At the r2SCAN level, hexagonal IrSn (space group P6/mmm) shows an average Bader volume per Ir atom of 20.1 Å^3 and an average Bader volume per Sn atom of 19.4 Å^3.
According to r2SCAN, SrMgSbF (space group P4/nmm) has an average Bader volume per Sr atom of 18.9 Å^3, an average Bader volume per Mg atom of 7.1 Å^3, an average Bader volume per Sb atom of 53.1 Å^3 and an average Bader volume per F atom of 15.1 Å^3.
At the r2SCAN+rVV10 level, rhombohedral Rb4HgBr6 (space group R-3c) shows an average Bader volume per Rb atom of 28.4 Å^3, an average Bader volume per Hg atom of 21.1 Å^3 and an average Bader volume per Br atom of 40.8 Å^3.
At the r2SCAN level, Ca3YMg4 (space group P4/mmm) shows an average Bader volume per Ca atom of 18.2 Å^3, an average Bader volume per Y atom of 25.6 Å^3 and an average Bader volume per Mg atom of 40.7 Å^3.
According to r2SCAN, orthorhombic Na2DyMoO4(PO4) (space group Ibca) has an average Bader volume per Na atom of 9.8 Å^3, an average Bader volume per Dy atom of 12.6 Å^3, an average Bader volume per Mo atom of 11.2 Å^3, an average Bader volume per P atom of 2.7 Å^3 and an average Bader volume per O atom of 17.3 Å^3.
According to r2SCAN+rVV10, CsHgAuSe2 (space group Cmme) has an average Bader volume per Cs atom of 37.9 Å^3, an average Bader volume per Hg atom of 24.1 Å^3, an average Bader volume per Au atom of 28.1 Å^3 and an average Bader volume per Se atom of 31.4 Å^3.
According to r2SCAN, rhombohedral Ca3Ni6Pd2Pt (space group R-3m) has an average Bader volume per Ca atom of 12.5 Å^3, an average Bader volume per Ni atom of 15.0 Å^3, an average Bader volume per Pd atom of 17.9 Å^3 and an average Bader volume per Pt atom of 23.1 Å^3.
At the r2SCAN+U level, monoclinic Na2InCrO4 (space group P2/m) shows an average Bader volume per Na atom of 7.8 Å^3, an average Bader volume per In atom of 11.5 Å^3, an average Bader volume per Cr atom of 8.2 Å^3 and an average Bader volume per O atom of 13.8 Å^3.
According to r2SCAN, Sc5Pd4Ge6 (space group Immm) has an average Bader volume per Sc atom of 11.5 Å^3, an average Bader volume per Pd atom of 20.5 Å^3 and an average Bader volume per Ge atom of 20.5 Å^3.
At the r2SCAN level, monoclinic SrAg3In9 (space group C2/m) shows an average Bader volume per Sr atom of 21.6 Å^3, an average Bader volume per Ag atom of 21.6 Å^3 and an average Bader volume per In atom of 25.5 Å^3.
According to r2SCAN, tetragonal U2Co2Al (space group P4/mbm) has an average Bader volume per U atom of 20.2 Å^3, an average Bader volume per Co atom of 16.0 Å^3 and an average Bader volume per Al atom of 13.6 Å^3.
According to r2SCAN+U, monoclinic Li2Cr2PaO7 (space group Cm) has an average Bader volume per Li atom of 3.0 Å^3, an average Bader volume per Cr atom of 7.2 Å^3, an average Bader volume per Pa atom of 16.1 Å^3 and an average Bader volume per O atom of 13.5 Å^3.
According to r2SCAN, hexagonal BaHfZn4 (space group P6/mmm) has an average Bader volume per Ba atom of 30.7 Å^3, an average Bader volume per Hf atom of 16.0 Å^3 and an average Bader volume per Zn atom of 21.1 Å^3.
According to r2SCAN, monoclinic Ta8NbMo2 (space group C2/m) has an average Bader volume per Ta atom of 17.4 Å^3, an average Bader volume per Nb atom of 16.7 Å^3 and an average Bader volume per Mo atom of 18.3 Å^3.
According to r2SCAN, WNi15Al4 (space group P4/mmm) has an average Bader volume per W atom of 13.0 Å^3, an average Bader volume per Ni atom of 12.5 Å^3 and an average Bader volume per Al atom of 5.1 Å^3.
At the r2SCAN+U level, cubic LaCu3Rh4O12 (space group Im-3) shows an average Bader volume per La atom of 15.8 Å^3, an average Bader volume per Cu atom of 9.7 Å^3, an average Bader volume per Rh atom of 10.8 Å^3 and an average Bader volume per O atom of 10.1 Å^3.